First-principles data

a free-standing (011) film of 8 cation layers cut from polar orthorhombic (Pca21) HfO2, polar axis c, with 1 HF taken up on each face per 37 Å² cell / r2SCAN+rVV10 (remark: not checked against measurements; includes the effect of the field from its faces' net charge; it may have no barrier to the lower form; only metastable) / excess energy per surface area (mean of both faces, relative to the crystal and free HF at 0 K): 0.987 J/m² / energy relative to the bulk monoclinic (P21/c) phase and free HF at 0 K: 330.9 meV per cation / energy above the lowest structure found for this film: 29 meV per cation